DFT results

hexagonal MoP in P-6m2, freestanding 1.13-nm-thick (11-20)-oriented thin film, 7 atomic layers thick, top surface covered by an ordered nitrogen overlayer at 5.6 atoms nm⁻², T = 300 K, current ∥ [0001] | RPBE on rescaled r²SCAN geometries (remark: not checked against measurements; functionals differ widely on its moments; for the clean film: very sensitive to the Fermi level) | ballistic conductance normalised by that of the bare film for the same transport direction 1.11
hexagonal Co in P63/mmc, freestanding 0.79-nm-thick (0001)-oriented thin film, 4 atomic layers thick, top surface covered by an ordered oxygen overlayer at 9.6 atoms nm⁻², T = 300 K, current ∥ [1-100] | r²SCAN on rescaled PBEsol geometries (remark: not checked against measurements; for the clean film: a lower magnetic state may have been missed) | ballistic conductance normalised by that of the bare film for the same transport direction 0.822
tetragonal TaP in I41md, freestanding 1.14-nm-thick (001)-oriented thin film, 8-atomic-layer asymmetric slab, ordered F adsorption on the Ta-terminated top side at 9 × 10¹⁴ atoms/cm², 300 K, conduction along the low-conductance in-plane <100> axis | RPBE on rescaled r²SCAN geometries (remark: not checked against measurements; for the clean film: functionals differ widely on its moments) | ballistic conductance normalised by that of the bare film for the same transport direction 0.550
NbAs in I41md, free-standing 0.69 nm thick (100) film, 4 atomic layers, with 2.4 Cl atoms/nm² adsorbed in an ordered layer on the top face, 300 K, current along [001] | PBEsol + non-self-consistent spin-orbit coupling on rescaled r²SCAN geometries (remark: not checked against measurements; a slightly lower magnetic state may exist; for the clean film: a slightly lower magnetic state may exist) | ballistic conductance normalised by that of the bare film for the same transport direction 0.772